* Lu2GaP3 (space group No. 187): DFT (LDA) ρ 7.509 g/cm^3, mean nearest-neighbour distance 2.645 Å, a-axis lattice constant 3.725 Å, unit-cell edge length c 9.431 Å, avg. NN distance at the Lu site (8 neighbors) 2.819 Å
* In2SeS (space group No. 8): PBE+D3(BJ) ρ 5.744 g/cm^3, mean nearest-neighbour distance 2.607 Å, a-axis lattice constant 8.847 Å, b-axis lattice constant 8.108 Å, unit-cell edge length c 11.76 Å, cell angle beta (conventional cell) 110.9 deg
* Na3SI (space group No. 160): DFT-PBE ρ 2.497 g/cm^3, mean nearest-neighbour distance 2.881 Å, a-axis lattice constant 7.540 Å, unit-cell edge length c 9.236 Å, minimum nearest-neighbour distance for Na 2.665 Å
* Ge2BiSb3S8 (space group No. 21): DFT-PBE ρ 4.841 g/cm^3, mean nearest-neighbour distance 2.719 Å, a-axis lattice constant 7.804 Å, b-axis lattice constant 10.97 Å, unit-cell edge length c 7.819 Å, average distance from the S site to its first coordination shell 2.754 Å
* W3ZrS6Se2 (space group No. 44): PBE+D3(BJ) ρ 7.273 g/cm^3, mean nearest-neighbour distance 2.448 Å, a-axis lattice constant 3.263 Å, b-axis lattice constant 24.39 Å, unit-cell edge length c 5.697 Å, avg. NN distance at the Zr site (6 neighbors) 2.522 Å
* Ba2CoNiSe4 (space group No. 99): DFT-PBE ρ 5.995 g/cm^3, mean nearest-neighbour distance 2.624 Å, a-axis lattice constant 4.585 Å, unit-cell edge length c 9.330 Å, average distance from the Se site to its first coordination shell 2.435 Å
* MnFePtPd5 (space group No. 47): DFT-PBE ρ 11.69 g/cm^3, mean nearest-neighbour distance 2.744 Å, a-axis lattice constant 3.916 Å, b-axis lattice constant 5.513 Å, unit-cell edge length c 5.515 Å, avg. NN distance at the Pd site (12 neighbors) 2.761 Å
* simple cubic germanium: DFT-PBEsol ρ 6.362 g/cm^3, mean nearest-neighbour distance 2.666 Å, a-axis lattice constant 2.666 Å, avg. NN distance at the Ge site (6 neighbors) 2.666 Å [experiment: Ge (diamond type, Fd-3m): density 5.35 g/cm³]
* AuInO2 (space group No. 194): DFT-PBE ρ 9.295 g/cm^3, mean nearest-neighbour distance 2.102 Å, a-axis lattice constant 3.373 Å, unit-cell edge length c 12.47 Å, avg. NN distance at the In site (6 neighbors) 2.214 Å
* AuGaO2 (space group P4mm): r2SCAN+rVV10 ρ 8.957 g/cm^3, mean nearest-neighbour distance 2.121 Å, a-axis lattice constant 4.210 Å, unit-cell edge length c 3.125 Å, avg. NN distance at the Au site (4 neighbors) 2.128 Å
* TiWNb3Ru5 (space group No. 6): DFT-PBE ρ 10.84 g/cm^3, mean nearest-neighbour distance 2.632 Å, a-axis lattice constant 6.906 Å, b-axis lattice constant 3.043 Å, unit-cell edge length c 7.442 Å, cell angle beta (conventional cell) 96.01 deg
* rutile niobium dioxide: DFT-PBEsol ρ 5.941 g/cm^3, mean nearest-neighbour distance 2.010 Å, a-axis lattice constant 4.920 Å, unit-cell edge length c 2.884 Å, avg. NN distance at the Nb site (6 neighbors) 2.042 Å [experiment: density 5.9 g/cm³ (rutile type), a = 4.84, c = 2.99 Å (rutile type, powder)]